In experiments on undoped HfSiO4 (amorphous), the band gap is 6.0 eV. With HISS, we obtain for Pd substituting for Si in HfSiO4 [I41/amd] (1 in 8) a theoretical maximum gap around the Fermi energy of 3.842 eV and a theoretical energy gap between occupied and unoccupied states of 3.530 eV.

With r²SCAN, we obtain for neutral Zr on the Hf site (ZrHf) in FeHfMnZr [#216] (32 atoms/cell) (remark: doubtful: the cell may not be fully relaxed) a DOS near EF (about ±0.4 eV) of 0.821 states/eV per atom, a DOS spin polarization near EF of -18.26 %, a total spin moment ms of the cell of 15.92 Bohr magnetons and a maximum atom-resolved spin moment of 3.230 Bohr magnetons.

Calculations on a 2D sheet of In₂S₂Se [#166] (1L) with rVV10 yield an effective mass of electrons of 0.23 m0.

With HSE12s, we obtain for Sn on the As site (SnAs) in As₃S₄Sc₈Se [#166] (1-in-6 replacement) a DOS near EF (about ±0.4 eV) of 0.336 states/eV per atom.

Calculations on the (101) surface of Ge2Si [I41/amd] (7.7 Å film, hydrogen-capped) with r²SCAN yield a theoretical lowest direct bandgap of 1.592 eV.

Calculations on the neutral Ti self-interstitial (Tiᵢ) in InS₆Ti₃ [#148] (40-atom simulation cell, with respect to the elemental phases) with r2SCAN+D3(BJ) (remark: doubtful: it relaxed to a cell whose proportions differ from the given one's by over 8%) yield an E_form of -1.24 eV.

With DFT-LDA, we obtain for the neutral Te vacancy (VTe) (next to 6 Ba) in Ba₂SnTe₃ [#164] (24 atoms/cell) a theoretical maximum gap around the Fermi energy of 1.222 eV and a theoretical energy gap between occupied and unoccupied states of 0.000 eV.

With GGA-PBEsol, we obtain for the (100) facet of AuI₇Pb₂ [#2] (8.6-Å-thick slab) a theoretical bandgap energy of 0.94 eV.

With r2SCAN+rVV10, we obtain for V4NiGa [Cmmm] a DOS near EF (about ±0.2 eV) of 0.665 states/eV per atom.

Calculations on CoGa₂ [#225] with LDA (VWN) yield a DOS near EF (about ±0.4 eV) of 0.616 states/eV per atom.

With r²SCAN, we obtain for Al₂CNb₃ [#213] an enthalpy of formation of -0.58 eV/atom.

With r²SCAN, we obtain for Mg on the Hf site (MgHf) in HfB₂ (hafnium diboride) [#164] (1-in-18 replacement) a lattice constant a of 3.132 Å, a lattice parameter c of 3.483 Å, a mean distance between the dopant and its 12 nearest neighbours of 2.500 Å and a change in average atomic volume of -0.141 %.

Calculations on Li2TeCl6 [P-31m] with SevenNet-0+D3(BJ) (machine-learned potential) yield an elastic stiffness constant C44 of 4.79 GPa and a νH of 0.269.

Calculations on neutral Zr on the Nb site (ZrNb) in NbZr₂ [#129] (24-atom simulation cell, Nb-rich chemical potentials) with SG4 (remark: doubtful: it includes the strain energy of another functional's geometry) yield an E_form of 0.06 eV.

Calculations on the (100) facet of Be₃O₄Zn [#121] (10.0-Å-thick slab) with r²SCAN yield an electron affinity (EA) of 6.12 eV.

When Ni2U (P63/mmc) is measured, the saturation moment per atom is 0.04 μB. With GGA-PBEsol, we obtain for MgZn2-type Ni₂U (remark: doubtful) a net magnetization of 0.41 μB/atom.